Calculated properties

[LAK on r2SCAN geometries] amorphous In-Zn oxide (In:Zn = 1:1), O atom (bonded to 4 In; 2.54 Å from the defect) at an O vacancy with one H 2.0 Å away (charge -1; as H on metal; the missing O was bonded to 3 In and 1 Zn; the metals nearest to the vacant site are Zn at 1.5 Å, In at 2.0 Å, In at 2.3 Å, In at 2.8 Å and In at 3.0 Å) (remark: such values missed their lab check; a learned potential made the glass; it may ionize in a larger cell; metals trap two of the electrons, and in HSE06 such forms are almost never as stable as charge +1; the sign means little, as η is near 1): ¹⁷O NMR quadrupolar coupling parameter C_Q = -2.05 MHz
[GGA-PBEsol] orthorhombic Rh2 Si1 [Pnma], structure type Co2Si, b < a < c, shear plane (010), shear direction [100], all other σij = 0 (remark: not checked against measurements): engineering shear strain γ at the ideal shear strength = 13.4 %
[rev-vdW-DF2] the reaction Al(C2H5)3* → Al(C2H5)2* + C2H5* on Al/Rh-terminated RhAl(110) precovered with 5.9 Cl per nm², 1.01 nm² cell (remark: this method missed its lab check on clean surfaces' barriers; the saddle has no imaginary mode on a rigid slab; the layer rearranges into a higher form than its reference, and a lower one may exist; any barrier to entering the layer is left out): saddle-point energy with respect to the gaseous reactant = -0.69 eV
[r2SCAN ΔSCF on r2SCAN+rVV10 geometries] bare a-HfO2, Cl atom (bonded to Hf of the surface) of reacted HfCl4 (split into Cl3Hf (on Hf and O) and Cl (on Hf)), surface coverage 0.84 nm⁻² (remark: not checked against measurements; one small patch, and a learned potential made the glass; other products may be lower): EB(Cl 2p3/2) − EB(Cl 2p3/2, Cl bonded to Hf in HfCl4 gas) = -3.01 eV, initial-state contribution to the Cl 2p3/2 core-level shift relative to Cl bonded to Hf in gas-phase HfCl4 = -1.73 eV, final-state contribution to the Cl 2p3/2 core-level shift relative to Cl bonded to Hf in gas-phase HfCl4 = -1.28 eV
[PBE0-D3(BJ)/SMD//B3LYP-D4 with no outer waters] the aqueous conversion of [CuI2(H2O)3] (square pyramidal, doublet) to [CuI2(H2O)2] (square planar, doublet), balanced by liquid water (remark: not checked against measurements): standard free energy change ΔG° at 25 °C = -0.3 kJ/mol
[r2SCAN+rVV10] a bilayer of BiTeCl (Te-Bi-Cl from the bottom) on BiTeCl (Cl-Bi-Te from the bottom) in AcB AcB stacking, sites lettered from the bottom, anions in capitals (remark: not checked against measurements): valence band edge Ev at the zone centre relative to the vacuum above the top surface = -6.592 eV, layer-resolved VBM weight (layer 1, numbered bottom to top) = 50 %, layer-resolved VBM weight (layer 2, numbered bottom to top) = 50 %, CBM energy at the Γ point referenced to the top-surface vacuum level = -5.034 eV, layer-projected weight of the conduction band minimum (CBM) on layer 1 from the bottom = 50 %, layer-projected weight of the conduction band minimum (CBM) on layer 2 from the bottom = 50 %
[r2SCAN+rVV10] 8-formula-unit perovskite BaTiO3 cell containing 1 Sc and 1 Nb in place of Ti atoms, space group Cm, lowest-energy configuration sampled, fully relaxed at zero pressure (remark: not checked against measurements): effective co-ordination number of titanium = 5, maximum titanium offset with respect to its site in the ideal structure = 0.20 Å, average bond length at the Nb sites = 1.990 Å, min. Nb bond length = 1.947 Å, effective co-ordination number of niobium = 5.9, maximum niobium offset with respect to its site in the ideal structure = 0.08 Å
[HSE] Al2SbAs [P-4m2], interstitial Ta, an ordered alloy (remark: a lower state may be missing; this method missed its lab check): max. stable charge state q = 2 e, lowest stable net charge = 0.00 e
[r²SCAN] boron-containing Σ = 3 (112)[1-10] symmetrical tilt boundary in face-centred cubic Cu, interstitial solute, areal density 1.6 nm⁻²: nearest-neighbor B-Cu distance (shortest) = 2.03 Å, QTAIM (Bader) atomic charge of the B solute = -0.32 e, grain boundary expansion relative to the clean boundary, measured along the boundary normal = 0.16 Å
[ωB97M-V/SMD//B3LYP-D4] aqueous cleavage of the Si-N bond of Si(OPO(OH)2)(OH)2-NHSiH3 (a cluster model of nitride in phosphoric acid) by H2F3⁻, 3 additional explicit water molecules, 1 M etchant, associative mechanism (remark: this method missed its lab check): complexation free energy at 25 °C (reactant complex minus separated reactants) = -11.6 kJ/mol, activation free energy ΔG‡ from the isolated reactants to TS1 at 25 °C (H transfer with formation of the Si-F bond) = 5.8 kJ/mol, ΔG(separated reactants → intermediate adduct) at 25 °C = -50.8 kJ/mol, ΔG_TS2 relative to the free reactants (Si-N breaking, T = 25 °C) = -43.7 kJ/mol, Gibbs free energy change from the separated reactants to the product complex at 25 °C = -86.6 kJ/mol
[HSE06 on r2SCAN geometries] non-crystalline In–Ga–Zn oxide with [In]:[Ga]:[Zn] = 2:1:2, O atom (bonded to 2 In and 2 Zn; 2.75 Å from the defect) at an O vacancy (charge +2; the missing O was bonded to 2 In, 1 Ga and 1 Zn; nearest metals Ga at 1.6 Å, Zn at 1.9 Å, In at 2.5 Å, In at 2.7 Å and In at 3.3 Å) (remark: such values missed their lab check; a learned potential made the glass; includes a lasting rearrangement of the glass): ¹⁷O NMR quadrupolar coupling parameter C_Q = -2.78 MHz
[PBEsol ΔSCF on HSE06 geometries] HfO2 on In-terminated InP(001), O atom (bonded to 1 H at 0.97 Å, 2 In at 2.30 to 2.32 Å and 1 Hf at 2.50 Å; bonded to the added H; 0.3 Å into the amorphous HfO2 from the interface) at interstitial H (charge +1; at the interface) in a stack (remark: atoms' shifts narrowly missed their lab check; one small model of the interface): O 1s core-electron binding energy shift (ΔCEBE), zeroed at the interior average of the amorphous HfO2 film without the defect = 1.44 eV, initial-state (IS) core-level shift ΔEIS of O 1s, with the mean binding energy inside the defect-free amorphous HfO2 taken as zero = 1.39 eV, final-state contribution to the O 1s core-level shift relative to the mean line inside defect-free amorphous HfO2 = 0.05 eV
[rev-vdW-DF2] otherwise hydrogen-covered silicon (110) face, band of the Si-H stretch of SiH bonded to Si (one mode per cell) at the reacting site after the step SiH2CH3* → SiH* + CH4(g) (at two bonded surface atoms (Si-SiH2CH3 and Si-H)), 1.3 nm² supercell (remark: not checked against measurements; the product may have lower forms): integrated IR absorption intensity per cell, polarised along the surface normal = 6.8 km/mol
[r2SCAN+rVV10 on rescaled rev-vdW-DF2 geometries] H diffusion toward the bulk at the Al-terminated Al3Ti(110) surface, H areal density 1.4 nm⁻², from the energetically preferred site in the top 2.15 Å to that 2.15–5 Å below the surface (remark: not checked against measurements): Ea (overall, without ZPE) = 0.20 eV
[GGA-PBEsol] OH-terminated monoclinic ZrO2(-111) (4.5 bridging OH nm⁻²), band of the O-H stretch of OH bonded to Hf and two Zr (one mode per cell) at the reacting site after the step O-HfCl3* + H2O → O-HfCl2(OH)* + HCl (earlier: HfCl4 binds at O-H and loses Cl as HCl), 1.3 nm² supercell (remark: not checked against measurements; the product may have lower forms): integrated IR absorption intensity per cell, polarised along the surface normal = 11 km/mol
[TASK] O vacancy with added 2 H near the interface of SiO2 on Si(001) (model 2), 0.8 Å deep in Si, measured from interface 1 (remark: one site in one model; one charge is only metastable; the same calculation in HSE06 missed its lab check): ε(+2/0) − E_VBM, Si = -0.79 eV, ε(+1/0) − E_VBM, Si = -1.60 eV, ε(0/-1) − E_VBM, Si = 2.78 eV, ε(0/-2) − E_VBM, Si = 1.82 eV
[r²SCAN] non-crystalline In–Ga–Zn oxide with [In]:[Ga]:[Zn] = 1:2:1, O atom (bonded to 1 In, 1 Ga and 1 Zn at 1.84 to 2.08 Å), defect-free, melt-quenched sample 7 (remark: such values missed their lab check; a learned potential made the glass): ¹⁷O NMR quadrupolar coupling parameter C_Q = 3.85 MHz, electric-field-gradient (EFG) asymmetry η = 0.44
[ωB97X-D3(BJ)] transition state for gas-phase ligand exchange between Co(CH2CHCH2)(CO)3 and BCl3 to give CoCl(CO)3 and BCl2CH2CHCH2, S = 0 pathway, step 1 of 2: abs(ν_imag) = 117 cm-1, Hirshfeld charge of the first reactant fragment = 0.53 e
[RPBE on r2SCAN geometries] clean In0.5Ga0.5As(110) surface, recoil ejection of Ga from the surface, gallium at a depth of 0.84 Å from the slab's highest atom, attached through 3 Ga–As bonds, recoiling perpendicularly outward, 0 K, 1.46 nm² cell (remark: not checked against measurements): E_removal (neutral Ga to infinite separation, unrelaxed) = 4.95 eV
[r²SCAN] Co→Al substitution (Co in place of Al) at the Σ3 (112)[1-10] symmetric tilt GB in CsCl-structure IrAl, 1 solute atom per 0.88 nm² (remark: not checked against measurements): solute binding energy at the most stable site relative to a substitutional site in bulk IrAl, negative if bound = -0.12 eV
[r²SCAN] amorphous Ga-Zn oxide (Ga:Zn = 5:1), Zn atom (bonded to 5 O; 3.99 Å from the defect) at an O vacancy (charge +2; the missing O was bonded to 4 Ga; nearest metals Ga at 2.0 Å, Ga at 2.1 Å, Ga at 2.3 Å, Ga at 2.4 Å and Ga at 3.6 Å) (remark: such values missed their lab check; a learned potential made the glass): ⁶⁷Zn quadrupolar coupling constant C_Q = 29.3 MHz, electric-field-gradient (EFG) asymmetry η = 0.46
[r²SCAN] non-crystalline Ga-Zn oxide of metal composition Ga:Zn = 1:5, Zn atom (bonded to 4 O at 1.95 to 2.08 Å) (the higher in coupling of 2 such), defect-free, melt-quenched sample 5 (remark: such values missed their lab check; a learned potential made the glass): ⁶⁷Zn quadrupolar coupling constant C_Q = 19.3 MHz, electric-field-gradient (EFG) asymmetry η = 0.72
[r²SCAN] Mg on Ru's site in amorphous Ru46W28N26, mean over sites (remark: a learned potential made the glass): Mg Bader charge = 1.61 e, volume assigned to magnesium by Bader partitioning of the charge density = 4.8 Å3, magnetic moment on Mg = 0 Bohr magnetons, dNN of Mg = 2.04 Å
[r2SCAN+rVV10 on rev-vdW-DF2 geometries] pristine (110) surface of rutile SnO2, ordered monolayer of the thiol C11H24S (R-SH → RS* + H*, R = undecyl, H* on a surface anion), 3.11 molecules/nm², 2 per cell (remark: this kind of calculation missed its lab check; sensitive to the slab's thickness; such changes were mostly too negative): ΔΦ (vacuum level shift, no band bending) = -1.38 eV